Task: estimate the hybrid DFT (HSE06) result for Ba2Cu2SbP (P-6m2).
Answer: calculated Eg (with SOC) 0.00 eV

Task: estimate the r²SCAN+rVV10 shifted to the HSE06 gap result for C4H8N3O3P (P2_1).
Answer: direct-transition absorption onset at α = 1 × 10⁴ cm⁻¹ 3.49 eV, calculated blueshift of the absorption onset from the bandgap 0.00 eV, direct-transition absorption onset at α = 10 × 10⁴ cm⁻¹ 4.21 eV, direct optical absorption coefficient α at λ = 589 nm 0.00 per μm and photovoltaic efficiency limit of a 0.5 μm film from direct optical transitions 1.3 %

Q: What does DFT (r2SCAN) give for RbTl(BH4)2 (R-3m)?
A: The in-plane (ab) electron effective mass is 1.2 m_0 and the electron effective mass along [001] is 1.0 m_0.

Task: estimate the DFT (r2SCAN) result for LaY7Sc2 (Immm).
Answer: V/N 32 Å³ per atom

Task: estimate the r²SCAN+rVV10 result for Sr5CaSb4 (C2/m).
Answer: E_f -1.2 eV/atom

Q: What does DFT (r2SCAN) give for Pt5Zn (C2/m)?
A: The unscreened free-electron (Drude) plasma energy is 5.88 eV, the smallest principal Drude plasma energy ħω_p is 4.32 eV, the −ε′/ε″ (633 nm) is 0.86, the total solar absorptance of an opaque surface is 25 %, the visible light transmission (VLT) through a 10 nm film is 21 % and the spectral width of the indefinite-permittivity range is 0.00 eV.

Task: estimate the DFT (r2SCAN) result for RhPd6Ag (C2/m).
Answer: Fermi-level density of states 0.98 per eV per atom

Task: estimate the DFT (r2SCAN) result for RbMgSn (C2/m).
Answer: E_f -0.3 eV/atom

Q: What does DFT (r2SCAN) give for FeNi6Zn (P4/mmm)?
A: The nearest-neighbour bond length d(Fe–Ni) is 2.47 Å, the nearest-neighbour Ni–Ni distance is 2.47 Å and the nearest-neighbour bond length d(Ni–Zn) is 2.50 Å.

Task: estimate the DFT (r2SCAN) result for SrPt2Al9 (I4_1/amd).
Answer: DOS at EF with SOC 0.31 per eV per atom

Q: What does DFT (r2SCAN) give for DyMgPd (P-62m)?
A: The 400–700 nm absorption cross section per volume of a sphere in water in the small-particle limit is 26 μm²/μm³ and the 700–1350 nm absorption cross section per volume of a sphere in water in the small-particle limit is 5.5 μm²/μm³.

Q: What does DFT (r2SCAN) give for Cu2AuAl (P4/mmm)?
A: The CIELAB lightness is 78, the color coordinate a* is 5, the b* value is -4 and the colour coordinate C* (CIELAB) is 6.

Task: estimate the r²SCAN+U result for CdMoO2(PO4) (P2_1/c).
Answer: largest on-site spin moment (sphere-integrated) 0.45 μB, average spin splitting in the highest 1 eV of occupied states 0.009 eV, splitting between spin-up and spin-down bands averaged over the bottom 1 eV of empty states 0.008 eV and ΔE (lowest non-altermagnetic order minus lowest altermagnetic order) 0.3 meV per magnetic atom

Q: What does r²SCAN + SOC give for YAlGeO5 (Pbam)?
A: The energy separation of the spin-split valence bands is 0.00 meV, the spin-splitting parameter α of the valence band is 0.00 eV Å, the conduction-band spin splitting is 0.00 meV and the k-linear conduction-band spin-splitting coefficient is 0.00 eV Å.

Q: What does DFT (r2SCAN) give for Au5In (Cmmm)?
A: The ε″ (interband, 3 eV) is 7.3 and the ε″ (interband, 5 eV) is 4.8.

Task: estimate the DFT (r2SCAN) result for V2CrCo3 (Cmmm).
Answer: net magnetization 0.0 μB/atom

Task: estimate the r²SCAN+rVV10 shifted to the HSE06 gap result for FeAs2O (Pmc2_1).
Answer: refractive index in the long-wavelength limit 2.93, electronic dielectric constant 8.56, optical constant n at 589 nm 3.49, long-wavelength refractive-index anisotropy 0.316, birefringence at a wavelength of 589 nm 0.676 and direct-transition absorption onset at α = 1 × 10⁴ cm⁻¹ 1.80 eV

Q: What does DFT (r2SCAN) give for YH3 (Fm-3m)?
A: The nearest-neighbour H–H distance is 2.23 Å and the nearest-neighbour bond length d(Y–H) is 2.23 Å.

Q: What does DFT (r2SCAN) give for Ti3Co2Pd (P4/mmm)?
A: The average interband dielectric loss factor ε″ over the 800–2500 nm band is 42.

Q: What does r²SCAN+U give for YBiCr2O6 (R3)?
A: The mean Bader atomic volume of yttrium is 12.7 Å³, the mean Bader atomic volume of bismuth is 16.4 Å³, the mean Bader atomic volume of chromium is 7.5 Å³ and the mean Bader atomic volume of oxygen is 11.8 Å³.

Q: What does r²SCAN + SOC give for SbCl3F2 (I-4)?
A: The energy separation of the spin-split valence bands is 0.00 meV and the conduction-band spin splitting is 0.00 meV.

Task: estimate the r²SCAN+rVV10 result for K2US3 (C2/m).
Answer: current spin polarization 100 %

Q: What does DFT (r2SCAN) give for Sc3Zn4Ge2 (P-62m)?
A: The ε″ (interband, 0.5 eV) is 24, the ε″ (interband, 0.75 eV) is 20, the ε″ (interband, 1 eV) is 25, the ε″ (interband, 1.25 eV) is 23, the ε″ (interband, 1.5 eV) is 23 and the ε″ (interband, 2 eV) is 24.

Task: estimate the hybrid DFT (HSE06) result for Ba2PbB6O12 (R-3).
Answer: calculated smallest direct gap 5.55 eV, calculated Eg (with SOC) 4.96 eV and calculated lowest direct bandgap including spin-orbit interaction 5.15 eV

Q: What does DFT (r2SCAN) give for Au2Be (I4/mmm)?
A: The EFG tensor eigenvalue Vzz for Be is -0.01 ×10²¹ V/m².

Task: estimate the r²SCAN+rVV10 result for C14H10BrNO2 (Cc).
Answer: average QTAIM charge of C 0.18 e, average QTAIM charge of H 0.12 e, average QTAIM charge of O -1.17 e, average QTAIM charge of N -1.28 e and average QTAIM charge of Br -0.09 e

Task: estimate the r²SCAN + SOC result for C12H12BF2N3O (P-1).
Answer: r2SCAN band gap with spin-orbit coupling 2.73 eV

Task: estimate the DFT (r2SCAN) result for Ca3Au9Sn2 (Immm).
Answer: EFG tensor eigenvalue Vzz for Sn 8.12 ×10²¹ V/m² and EFG asymmetry (Sn) 0.34

Q: What does r²SCAN+rVV10 give for Na2CeAcSe4 (P2/m)?
A: The Ce 5d orbital occupancy per atom is 1.7, the Ce 4f orbital occupancy per atom is 1.2, the barycentre of the filled part of the Ce 4f band referenced to the valence band edge Ev is -0.22 eV, the Ac 6d orbital occupancy per atom is 1.8, the Ac 5f orbital occupancy per atom is 0.4 and the barycentre of the filled part of the Ac 5f band referenced to the valence band edge Ev is -2.32 eV.

Task: estimate the DFT (r2SCAN) result for Na2Yb(CO3)2F (C2/c).
Answer: average QTAIM charge of Na 0.90 e, average QTAIM charge of Yb 2.24 e, average QTAIM charge of C 2.35 e, average QTAIM charge of O -1.32 e and average QTAIM charge of F -0.81 e

Q: What does r²SCAN+rVV10 give for Cs2PbBi (Pbcm)?
A: The Bi 6s orbital occupancy per atom is 1.8, the occupied Bi 6s band centre relative to EF is -10.72 eV, the Bi 6p orbital occupancy per atom is 4.0 and the occupied Bi 6p band centre relative to EF is -1.92 eV.

Task: estimate the DFT (r2SCAN) result for CaTaIr (P4/nmm).
Answer: R(450 nm) 33 %, R(550 nm) 43 %, R(633 nm) 41 % and R(650 nm) 40 %